LiCrGe2O6(010) surface in C2/c, monoclinic, thickness t = 8.5 Å
functional: PBEsol+U
remark: doubtful: it includes the strain energy of another functional's geometry
specific surface energy: 1.8 J m⁻²

Al2MoO6(001) surface in P42/mnm, tetragonal, thickness t = 12.9 Å
functional: PET-MAD-S 1.6 (machine-learned potential)
specific surface energy: 1.6 J m⁻²

Ba2AgGa4Ge3 in P-4m2, tetragonal, neutral missing Ga atom (site 1 of 3), cell size N_atoms = 30
functional: DFT (PBEsol)
density of states within about 0.4 eV of the Fermi energy: 0.344 states/eV per atom

CaMgAl in P-62m, hexagonal
functional: DFT (LDA)
density of states within about 0.4 eV of the Fermi energy: 0.524 states/eV per atom

SrSi2-type barium disilicide, Ti-on-Ba substitution, sublattice concentration 1/8
functional: DFT (r2SCAN)
remark: doubtful: it includes the strain energy of another functional's geometry
energy of substitution: 2.6 eV

Te2SeO7 in Pmn21, orthorhombic, atomically thin sheet, N = 2 layers
functional: MS-B86bl
theoretical band gap E_g: 3.4 eV

BaPtNiAl5 in Imm2, (100) surface, 10.3 Å film
functional: WC
density of states within about 0.2 eV of the Fermi energy: 0.546 states/eV per atom

TaRuSi in Pnma, (010) surface, 7.7 Å film
functional: optB88-vdW
remark: doubtful: it includes the strain energy of another functional's geometry
specific surface energy: 3.0 J m⁻²

HgZn4Se2Te3(11-20) surface in R3m, rhombohedral, thickness t = 4.2 Å
functional: hybrid DFT (HSE06)
ionization potential (IP): 6.0 eV

LiCaUF8 in I-4, tetragonal, Ti-on-U substitution, sublattice concentration 1/4
functional: hybrid DFT (HSE06)
theoretical width of the largest electronic gap close to E_F: 1.828 eV
theoretical energy gap between occupied and unoccupied states: 0.298 eV
M_tot per cell: 2 μB
maximum spin magnetic moment on a single atom: 1.005 μB

CsMnVCl6 in P312, trigonal
functional: WC
density of states within about 0.2 eV of the Fermi energy: 0.800 states/eV per atom
spin polarisation near the Fermi level: 100 %
maximum spin magnetic moment on a single atom: 4.551 μB

Ti5Ru6Al(001) surface in Immm, orthorhombic, thickness t = 19.3 Å
functional: DFT (PBEsol)
theoretical band gap E_g: 0.0 eV

MnFe2Si in Fm-3m, Sb substituting for Mn, 1 in 8
functional: DFT (PBEsol)
a-axis lattice constant: 5.564 Å
avg. dopant–NN distance (8 neighbors): 2.451 Å
relative change in volume per atom: 2.438 %

ZnIr2Pd5 in Imma, orthorhombic
functional: PET-MAD-S 1.6 (machine-learned potential)
incompressibility: 193 GPa

NaCl-type indium monotelluride, neutral In on the Te site, 32-atom supercell, In-rich conditions
functional: DFT (PBEsol)
defect formation enthalpy ΔH_f: 0.1 eV

NbSe5, Br-on-Se substitution (next to 1 Nb and 2 Se) in a sheet, sublattice concentration 1/30
functional: r2SCAN-L
electron work function: 4.2 eV

Ba2UCu2Se5 in C2/m, monoclinic, I-on-Se substitution (site 3 of 3), sublattice concentration 1/15
functional: PBEsol+SOC
remark: doubtful: the moment doesn't fit the electron count, so bands are partly filled on this k-mesh
M_tot per cell: 5.846 μB
maximum spin magnetic moment on a single atom: 1.882 μB
maximum absolute m_orb over all atomic sites: 2.745 μB

Co2AgCu in R3m, (11-20) surface, 6.5 Å film
functional: DFT (PBEsol)
specific surface energy: 1.8 J m⁻²

PdAu5InSb in Amm2, orthorhombic
functional: DFT (PBEsol)
mass per unit volume: 15.37 g/cm³
⟨d_NN⟩: 2.877 Å
a-axis lattice constant: 4.762 Å
unit-cell parameter b: 5.793 Å
c-axis lattice parameter: 10.40 Å
average distance from Pd to its 12 nearest neighbors: 2.930 Å

SrZnGa in Imm2, orthorhombic
functional: DFT (PBEsol)
ΔH_f: -0.4 eV atom⁻¹

Ir2Co3 in I4/mmm, tetragonal
functional: DFT (r2SCAN)
magnetization M: 1.2 μ_B/atom

Bi2S2Se(100) surface in Immm, orthorhombic, thickness t = 12.2 Å
functional: HISS
remark: doubtful: the cells may differ in a second way, such as a distortion that only some of them made, so their differences needn't come from the stated change
theoretical minimum direct energy gap: 2.121 eV

RbAuC2 in P4/mmm, (110) surface, 6.3 Å film
functional: SCAN
ionization potential (IP): 5.0 eV

HfZr4Ti2N7 in R3m, rhombohedral
functional: r2SCAN+SOC
density of states within about 0.4 eV of the Fermi energy: 0.349 states/eV per atom

Ca6SnO8 in Fm-3m, cubic, Fe-on-Sn substitution, sublattice concentration 1/4
functional: hybrid DFT (HSE06)
theoretical energy gap between occupied and unoccupied states: 2.815 eV
M_tot per cell: 2 μB
maximum spin magnetic moment on a single atom: 2.174 μB

GeSi5 in P21/m, monoclinic
functional: HSE03
theoretical band gap E_g: 1.0 eV

RbNaMg2P2 in P4mm, tetragonal, As-on-P substitution (site 2 of 2), 25% As-doped
functional: vdW-DF3-opt1
theoretical width of the largest electronic gap close to E_F: 1.034 eV
theoretical energy gap between occupied and unoccupied states: 1.034 eV

Ba2MoCrO6 in Fm-3m, cubic, Sc-on-Mo substitution, sublattice concentration 1/4
functional: DFT (r2SCAN)
density of states within about 0.4 eV of the Fermi energy: 0.106 states/eV per atom
spin polarisation near the Fermi level: -74.13 %
M_tot per cell: 11 μB
maximum spin magnetic moment on a single atom: 2.457 μB

Mg2AgAlSe4 in I-42m, tetragonal
functional: DFT (PBEsol)
incompressibility: 54 GPa

MgPd5Te in P4/mmm, tetragonal, neutral Pd on the Te site, 28-atom supercell, referenced to the pure elements
functional: mBEEF
remark: doubtful: it includes the strain energy of another functional's geometry
defect formation enthalpy ΔH_f: 3.1 eV

BaSbO2Cl(100) surface in Cmcm, orthorhombic, thickness t = 5.8 Å
functional: r2SCAN+D3(BJ)
electron affinity: 3.4 eV

VMo4GeSi2 in C2/c, monoclinic, Zn-on-Ge substitution, sublattice concentration 1/4
functional: DFT (r2SCAN)
density of states within about 0.4 eV of the Fermi energy: 0.579 states/eV per atom